Simulation summary

| Compound | Symmetry | System | Functional | Calculated band gap Eg [eV] |
|---|---|---|---|---|
| SrRh2B2N | I4/mmm | at 5 GPa | hybrid DFT (HSE06) | 0.00 |